- a-Co$_{0.73}$B$_{0.2}$Cr$_{0.07}$: r²SCAN (remark: a learned potential made the glass) density 8.190 g/cm³, mean coordination 12.2, mean bond length 2.414 Å, formation energy 0.0634 eV/atom
- non-crystalline Se$_{0.34}$Te$_{0.34}$Ge$_{0.32}$: r2SCAN+rVV10 (remark: a learned potential made the glass) density 4.863 g/cm³, Young's modulus 19.9 GPa, mean coordination 2.63, mean bond length 2.517 Å, formation energy -0.0712 eV/atom
- non-crystalline Te$_{0.56}$Ge$_{0.44}$: r2SCAN+rVV10 (remark: a learned potential made the glass) density 5.463 g/cm³, Young's modulus 26.4 GPa, mean coordination 2.93, mean bond length 2.708 Å, formation energy 0.0590 eV/atom
- amorphous Al54Hf27Y19 oxide: r2SCAN+rVV10 (remark: a learned potential made the glass) density 5.515 g/cm³, Young's modulus 130 GPa, mean coordination of the cations 5.37, mean bond length 2.017 Å, formation energy -3.49 eV/atom
- amorphous Hf82Zr10La8 oxide: r2SCAN+rVV10 (remark: a learned potential made the glass) density 8.913 g/cm³, Young's modulus 145 GPa, mean coordination of the cations 6.63, mean bond length 2.154 Å, formation energy -3.74 eV/atom
- non-crystalline silicon zirconium oxynitride (Si$_{0.93}$Zr$_{0.07}$O$_{0.528}$N$_{0.981}$): r2SCAN+rVV10 (remark: a learned potential made the glass) density 3.122 g/cm³, Young's modulus 190 GPa, mean coordination of the cations 4.13, mean bond length 1.756 Å, formation energy -1.69 eV/atom
- amorphous Hf94Si6 oxynitride with 14% N: r2SCAN+rVV10 (remark: a learned potential made the glass) density 9.327 g/cm³, Young's modulus 155 GPa, mean coordination of the cations 6.20, mean bond length 2.102 Å, formation energy -3.38 eV/atom
- amorphous Sn14Se74S12: r2SCAN+rVV10 (remark: a learned potential made the glass) density 4.254 g/cm³, Young's modulus 13.5 GPa, mean coordination 2.28, mean bond length 2.435 Å, formation energy -0.0598 eV/atom
- non-crystalline hafnium magnesium oxynitride (Hf$_{0.87}$Mg$_{0.13}$O$_{1.225}$N$_{0.43}$): r2SCAN+rVV10 (remark: a learned potential made the glass) density 9.212 g/cm³, Young's modulus 156 GPa, mean coordination of the cations 5.89, mean bond length 2.114 Å, formation energy -3.10 eV/atom
- non-crystalline Ge$_{0.37}$S$_{0.3}$As$_{0.28}$Te$_{0.05}$: r2SCAN+rVV10 (remark: a learned potential made the glass) density 4.238 g/cm³, Young's modulus 36.6 GPa, mean coordination 3.03, mean bond length 2.412 Å, formation energy -0.0582 eV/atom
- amorphous Ge41As20Sn8Te31: r2SCAN+rVV10 (remark: a learned potential made the glass) density 5.488 g/cm³, Young's modulus 35.4 GPa, mean coordination 3.21, mean bond length 2.638 Å, formation energy 0.0640 eV/atom
- non-crystalline Ge$_{0.66}$Si$_{0.19}$Nb$_{0.15}$O$_{2.08}$: r2SCAN+rVV10 (remark: a learned potential made the glass) density 3.332 g/cm³, Young's modulus 44.5 GPa, mean coordination of the cations 4.19, mean bond length 1.760 Å, formation energy -2.12 eV/atom